Computed values

HSE06 on r²SCAN geometries gives an H atom (neighbours Ga at 1.55 Å (which has 4 O), Ga at 2.14 Å (4 O); nearest O at 2.52 and 2.52 Å; H at 2.26 Å) at an O vacancy holding two H (charge 0; as two H on metals; the missing O was bonded to 1 In and 2 Ga; nearest metals Ga at 2.0 Å, Ga at 2.2 Å, In at 2.7 Å, In at 3.4 Å and In at 3.6 Å) in amorphous In-Ga-Zn oxide (In:Ga:Zn = 3:1:1) (remark: such values missed their lab check, which had only other elements; a learned potential made the glass) a ²H quadrupole coupling constant C_Q of 0.088 MHz and an EFG asymmetry parameter η of 0.12.
HSE06 on r²SCAN geometries gives an H atom (neighbours Ga at 1.58 Å (which has 3 O), Zn at 1.90 Å (3 O); nearest O at 2.49 and 2.65 Å) at an O vacancy with one H 4.1 Å away (charge -1; as H on metal; the missing O was bonded to 2 Ga and 1 Zn; the metals nearest to the vacant site are Zn at 1.3 Å, Ga at 1.4 Å, Ga at 2.5 Å, Ga at 3.3 Å and Ga at 3.7 Å) in amorphous gallium-zinc oxide (2:1 Ga:Zn) (remark: such values missed their lab check, which had only other elements; a learned potential made the glass; metals trap two of the electrons; includes a lasting rearrangement of the glass) a ²H quadrupole coupling constant C_Q of 0.073 MHz and an EFG asymmetry parameter η of 0.27.
LAK on r²SCAN geometries predicts that an H atom (of a hydroxyl; nearest O at 1.027 and 1.52 Å; its O has Ga at 1.84 Å (which has 4 O), Ga at 1.89 Å (5 O)) at interstitial H (charge +1; as a hydroxyl; nearest metals Ga at 2.3 Å, Ga at 2.5 Å, In at 2.8 Å, Ga at 2.8 Å and In at 3.3 Å) in amorphous indium-gallium oxide (1:5 In:Ga) (remark: such values missed their lab check, which had only other elements; a learned potential made the glass; includes a lasting rearrangement of the glass) has a ²H quadrupole coupling constant C_Q of 0.136 MHz and an EFG asymmetry parameter η of 0.21.
DFT-r2SCAN predicts that an H atom (of a hydroxyl; nearest O at 0.991 and 1.71 Å; its O has In at 2.18 Å (which has 5 O), In at 2.22 Å (4 O), In at 2.59 Å (6 O)) at an O vacancy holding two H (charge +2; as one H on metal and a hydroxyl; the missing O was bonded to 4 In; nearest metals In at 1.9 Å, In at 2.4 Å, In at 2.5 Å, In at 2.9 Å and Zn at 3.5 Å) in amorphous indium-zinc oxide (2:1 In:Zn) (remark: such values missed their lab check, which had only other elements; a learned potential made the glass) has a ²H quadrupole coupling constant C_Q of 0.216 MHz and an EFG asymmetry parameter η of 0.09.
LAK on r²SCAN geometries predicts that an H atom (neighbours Zn at 1.62 Å (which has 3 O), In at 1.80 Å (5 O); nearest O at 2.64 and 2.72 Å; H at 1.90 Å) at an O vacancy holding two H (charge 0; as two H on metals; the missing O was bonded to 2 In, 1 Ga and 1 Zn; nearest metals Zn at 2.1 Å, In at 2.2 Å, Ga at 2.3 Å, In at 2.4 Å and In at 3.3 Å) in amorphous In-Ga-Zn oxide (In:Ga:Zn = 1:2:1) (remark: such values missed their lab check, which had only other elements; a learned potential made the glass) has a ²H quadrupole coupling constant C_Q of 0.095 MHz and an EFG asymmetry parameter η of 0.15.
DFT-r2SCAN gives an H atom (neighbours In at 1.76 Å (which has 4 O), In at 2.44 Å (5 O); nearest O at 2.39 and 2.53 Å) at an O vacancy with one H 4.2 Å away (charge +1; as H on metal; the missing O was bonded to 3 In and 1 Zn; the metals nearest to the vacant site are In at 2.0 Å, In at 2.3 Å, In at 2.5 Å, Zn at 2.6 Å and Zn at 2.6 Å) in amorphous indium-zinc oxide (1:1 In:Zn) (remark: such values missed their lab check, which had only other elements; a learned potential made the glass) a ²H quadrupole coupling constant C_Q of 0.058 MHz and an EFG asymmetry parameter η of 0.06.
DFT-r2SCAN predicts that an H atom (neighbours Ga at 1.56 Å (which has 3 O); nearest O at 2.43 and 2.48 Å) at an O vacancy holding one H (charge +1; as H on metal; the missing O was bonded to 3 Ga; nearest metals Ga at 1.7 Å, Ga at 2.3 Å, Ga at 2.5 Å, Ga at 2.9 Å and Ga at 3.3 Å) in amorphous Ga-Zn oxide (Ga:Zn = 5:1) (remark: such values missed their lab check, which had only other elements; a learned potential made the glass) has a ²H quadrupole coupling constant C_Q of 0.076 MHz and an EFG asymmetry parameter η of 0.17.
HSE06 on r²SCAN geometries gives an H atom (neighbours Zn at 1.58 Å (which has 3 O), Ga at 1.96 Å (3 O); nearest O at 2.41 and 2.70 Å) at an O vacancy holding one H (charge -1; as H on metal; the missing O was bonded to 2 Ga and 1 Zn; nearest metals Ga at 1.5 Å, Ga at 1.5 Å, Zn at 2.0 Å, Zn at 3.8 Å and In at 3.8 Å) in amorphous InGaZnO4 (remark: such values missed their lab check, which had only other elements; a learned potential made the glass; metals trap two of the electrons, and in HSE06 such forms are almost never as stable as charge +1) a ²H quadrupole coupling constant C_Q of 0.058 MHz and an EFG asymmetry parameter η of 0.37.
HSE06 on r²SCAN geometries predicts that an H atom (of a hydroxyl; nearest O at 0.971 and 2.02 Å; its O has Zn at 2.01 Å (which has 4 O), Zn at 2.01 Å (5 O), Zn at 2.04 Å (4 O)) at interstitial H (charge +1; as a hydroxyl; nearest metals Zn at 2.2 Å, Zn at 2.3 Å, Zn at 2.5 Å, Zn at 2.7 Å and Zn at 2.7 Å) in amorphous indium-zinc oxide (1:3 In:Zn) (remark: such values missed their lab check, which had only other elements; a learned potential made the glass) has a ²H quadrupole coupling constant C_Q of 0.280 MHz and an EFG asymmetry parameter η of 0.04.
DFT-r2SCAN gives an H atom (neighbours Zn at 1.68 Å (which has 3 O), Zn at 1.73 Å (3 O); nearest O at 2.53 and 2.75 Å) at an O vacancy holding one H (charge -1; as H on metal; the missing O was bonded to 4 Zn; nearest metals Zn at 1.6 Å, Zn at 1.7 Å, Zn at 1.7 Å, Zn at 2.2 Å and Zn at 3.5 Å) in amorphous gallium-zinc oxide (1:5 Ga:Zn) (remark: such values missed their lab check, which had only other elements; a learned potential made the glass; metals trap two of the electrons, and in HSE06 such forms are almost never as stable as charge +1) a ²H quadrupole coupling constant C_Q of -0.039 MHz and an EFG asymmetry parameter η of 0.65.
DFT-r2SCAN predicts that an H atom (neighbours Zn at 1.63 Å (which has 3 O), Zn at 1.89 Å (4 O), In at 2.13 Å (5 O); nearest O at 2.37 and 2.84 Å) at an O vacancy holding one H (charge -1; as H on metal; the missing O was bonded to 1 In and 2 Zn; nearest metals Zn at 1.8 Å, Zn at 2.0 Å, In at 2.1 Å, In at 3.3 Å and Ga at 3.4 Å) in amorphous In-Ga-Zn oxide (In:Ga:Zn = 3:1:2) (remark: such values missed their lab check, which had only other elements; a learned potential made the glass; it may ionize in a larger cell; metals trap two of the electrons, and in HSE06 such forms are almost never as stable as charge +1) has a ²H quadrupole coupling constant C_Q of 0.049 MHz and an EFG asymmetry parameter η of 0.74.
HSE06 on r²SCAN geometries predicts that an H atom (of a hydroxyl; nearest O at 0.978 and 1.96 Å; its O has Ga at 2.03 Å (which has 5 O), Ga at 2.05 Å (6 O), Ga at 2.28 Å (6 O)) at interstitial H (charge +1; as a hydroxyl; nearest metals Ga at 2.4 Å, Ga at 2.5 Å, In at 2.7 Å, Ga at 2.9 Å and Ga at 3.0 Å) in amorphous oxide with a metal composition of In:Ga:Zn = 2:3:1 (remark: such values missed their lab check, which had only other elements; a learned potential made the glass) has a ²H quadrupole coupling constant C_Q of 0.255 MHz and an EFG asymmetry parameter η of 0.09.
DFT-r2SCAN predicts that an H atom (neighbours Ga at 1.65 Å (which has 4 O), Ga at 1.80 Å (5 O); nearest O at 2.23 and 2.36 Å) at interstitial H (charge -1; as H on metal; nearest metals Ga at 1.7 Å, Ga at 1.8 Å, Ga at 2.6 Å, Ga at 2.9 Å and Ga at 3.2 Å) in amorphous Ga2O3 (remark: such values missed their lab check, which had only other elements; a learned potential made the glass; usually not the lowest form at this charge) has a ²H quadrupole coupling constant C_Q of 0.082 MHz and an EFG asymmetry parameter η of 0.04.
DFT-r2SCAN predicts that an H atom (of a hydroxyl; nearest O at 0.973 and 1.95 Å; its O has Zn at 2.02 Å (which has 4 O), In at 2.11 Å (6 O)) at interstitial H (charge -1; as a hydroxyl; nearest metals Zn at 2.6 Å, Ga at 2.7 Å, In at 2.7 Å, In at 2.7 Å and Zn at 3.1 Å) in amorphous oxide with a metal composition of In:Ga:Zn = 2:1:1 (remark: such values missed their lab check, which had only other elements; a learned potential made the glass; it may ionize in a larger cell; metals trap two of the electrons, and in HSE06 such forms are almost never as stable as charge +1) has a ²H quadrupole coupling constant C_Q of 0.265 MHz and an EFG asymmetry parameter η of 0.05.
HSE06 on r²SCAN geometries gives an H atom (neighbours In at 1.80 Å (which has 5 O), In at 2.29 Å (4 O); nearest O at 2.74 and 2.77 Å) at an O vacancy holding one H (charge -1; as H on metal; the missing O was bonded to 4 In; nearest metals In at 1.9 Å, In at 1.9 Å, In at 2.2 Å, In at 2.7 Å and In at 3.9 Å) in amorphous oxide with a metal composition of In:Ga:Zn = 4:1:1 (remark: such values missed their lab check, which had only other elements; a learned potential made the glass; it may ionize in a larger cell; metals trap two of the electrons, and in HSE06 such forms are almost never as stable as charge +1) a ²H quadrupole coupling constant C_Q of 0.049 MHz and an EFG asymmetry parameter η of 0.22.
HSE06 on r²SCAN geometries predicts that an H atom (neighbours In at 1.83 Å (which has 4 O), Zn at 1.87 Å (4 O), Zn at 2.09 Å (4 O); nearest O at 2.30 and 2.55 Å) at interstitial H (charge -1; as H on metal; nearest metals In at 1.8 Å, Zn at 1.9 Å, Zn at 2.1 Å, In at 2.9 Å and In at 2.9 Å) in amorphous In-Zn oxide (In:Zn = 1:2) (remark: such values missed their lab check, which had only other elements; a learned potential made the glass; usually not the lowest form at this charge) has a ²H quadrupole coupling constant C_Q of 0.045 MHz and an EFG asymmetry parameter η of 0.53.
HSE06 on r²SCAN geometries predicts that an H atom (of a hydroxyl; nearest O at 0.971 and 2.42 Å; its O has Ga at 1.87 Å (which has 4 O), In at 2.25 Å (6 O)) at interstitial H (charge +1; as a hydroxyl; nearest metals Ga at 2.3 Å, In at 2.8 Å, Ga at 3.0 Å, Zn at 3.1 Å and Ga at 3.2 Å) in amorphous oxide with a metal composition of In:Ga:Zn = 1:4:1 (remark: such values missed their lab check, which had only other elements; a learned potential made the glass; includes a lasting rearrangement of the glass) has a ²H quadrupole coupling constant C_Q of 0.285 MHz and an EFG asymmetry parameter η of 0.11.
DFT-r2SCAN predicts that an H atom (neighbours Ga at 1.56 Å (which has 3 O), Zn at 1.78 Å (4 O); nearest O at 2.37 and 2.53 Å) at interstitial H (charge -1; as H on metal; nearest metals Ga at 1.6 Å, Zn at 1.8 Å, Ga at 3.1 Å, In at 3.2 Å and Ga at 3.3 Å) in amorphous In-Ga-Zn oxide (In:Ga:Zn = 1:3:2) (remark: such values missed their lab check, which had only other elements; a learned potential made the glass; usually not the lowest form at this charge) has a ²H quadrupole coupling constant C_Q of 0.102 MHz and an EFG asymmetry parameter η of 0.13.
DFT-r2SCAN gives an H atom (of a hydroxyl; nearest O at 0.968 and 2.28 Å; its O has Zn at 2.15 Å (which has 4 O), In at 2.22 Å (6 O), Zn at 2.33 Å (5 O)) at interstitial H (charge -1; as a hydroxyl; nearest metals Zn at 2.5 Å, Zn at 2.8 Å, In at 2.8 Å, In at 2.8 Å and Zn at 2.8 Å) in amorphous oxide with a metal composition of In:Ga:Zn = 5:1:3 (remark: such values missed their lab check, which had only other elements; a learned potential made the glass; it may ionize in a larger cell; metals trap two of the electrons, and in HSE06 such forms are almost never as stable as charge +1; includes a lasting rearrangement of the glass) a ²H quadrupole coupling constant C_Q of 0.296 MHz and an EFG asymmetry parameter η of 0.01.
LAK on r²SCAN geometries predicts that an H atom (of a hydroxyl; nearest O at 0.988 and 1.68 Å; its O has Zn at 1.94 Å (which has 5 O), In at 2.19 Å (4 O), Ga at 2.32 Å (5 O)) at interstitial H (charge -1; as a hydroxyl; nearest metals Zn at 2.4 Å, Zn at 2.4 Å, Ga at 2.6 Å, In at 2.7 Å and Ga at 3.0 Å) in amorphous oxide with a metal composition of In:Ga:Zn = 1:3:6 (remark: such values missed their lab check, which had only other elements; a learned potential made the glass; metals trap two of the electrons, and in HSE06 such forms are almost never as stable as charge +1; includes a lasting rearrangement of the glass) has a ²H quadrupole coupling constant C_Q of 0.213 MHz and an EFG asymmetry parameter η of 0.05.
LAK on r²SCAN geometries predicts that an H atom (of a hydroxyl; nearest O at 0.984 and 1.89 Å; its O has Ga at 1.91 Å (which has 4 O), Zn at 2.02 Å (4 O)) at interstitial H (charge +1; as a hydroxyl; nearest metals Ga at 2.5 Å, Zn at 2.5 Å, Zn at 2.8 Å, Ga at 3.0 Å and Zn at 3.3 Å) in amorphous Ga-Zn oxide (Ga:Zn = 1:2) (remark: such values missed their lab check, which had only other elements; a learned potential made the glass; includes a lasting rearrangement of the glass) has a ²H quadrupole coupling constant C_Q of 0.235 MHz and an EFG asymmetry parameter η of 0.11.
HSE06 on r²SCAN geometries gives an H atom (neighbours Ga at 1.61 Å (which has 3 O), In at 2.07 Å (4 O); nearest O at 2.50 and 2.54 Å) at an O vacancy holding two H (charge 0; as two H on metals; the missing O was bonded to 1 In, 1 Ga and 1 Zn; nearest metals Ga at 1.8 Å, Zn at 1.9 Å, In at 2.2 Å, Ga at 3.2 Å and Ga at 3.5 Å) in amorphous oxide with a metal composition of In:Ga:Zn = 3:2:1 (remark: such values missed their lab check, which had only other elements; a learned potential made the glass) a ²H quadrupole coupling constant C_Q of 0.070 MHz and an EFG asymmetry parameter η of 0.24.
HSE06 on r²SCAN geometries gives an H atom (neighbours In at 1.81 Å (which has 4 O), In at 2.19 Å (5 O); nearest O at 2.65 and 2.65 Å) at an O vacancy holding one H (charge -1; as H on metal; the missing O was bonded to 3 In and 1 Ga; nearest metals In at 2.2 Å, In at 2.6 Å, Ga at 2.7 Å, In at 2.8 Å and In at 3.3 Å) in amorphous oxide with a metal composition of In:Ga:Zn = 5:1:6 (remark: such values missed their lab check, which had only other elements; a learned potential made the glass; it may ionize in a larger cell; metals trap two of the electrons, and in HSE06 such forms are almost never as stable as charge +1) a ²H quadrupole coupling constant C_Q of 0.046 MHz and an EFG asymmetry parameter η of 0.40.
DFT-r2SCAN predicts that an H atom (neighbours Ga at 1.65 Å (which has 4 O), In at 1.93 Å (5 O); nearest O at 2.41 and 2.42 Å) at interstitial H (charge -1; as H on metal; nearest metals Ga at 1.6 Å, In at 1.9 Å, Zn at 2.7 Å, Zn at 3.0 Å and Ga at 3.2 Å) in amorphous oxide with a metal composition of In:Ga:Zn = 2:1:3 (remark: such values missed their lab check, which had only other elements; a learned potential made the glass; usually not the lowest form at this charge) has a ²H quadrupole coupling constant C_Q of 0.074 MHz and an EFG asymmetry parameter η of 0.20.